Simulation summary

hydrogenated amorphous carbon with 36 atomic percent hydrogen (simulated as C₉₆H₅₄), reaction C=C + H2O → C(OH)-CH of one molecule with one C=C bond, at one 1.34 Å bond picked as typical, with the attacked C bonded to 1 H and 2 C, and the double bond's other C to 3 C at angles of 117° and 126° to the bond, before the molecule comes by r2SCAN+rVV10 (remark: the glass is a bond-switching model) → atoms-in-molecules (AIM) charge on the C undergoing attack 0.12 e, Bader charge of the double bond's other C -0.17 e